Computed values

crystal & symmetry & system & method & result \\
\hline
YAu2GaAl & P4/nmm, #129 & (001) plane strained biaxially by -1.6% & r²SCAN & strain normal to the (001) plane 2.187 % \\
Sc4Po3Te & Pm-3m, #221 & - & MS2 & calculated band gap 0.00 eV \\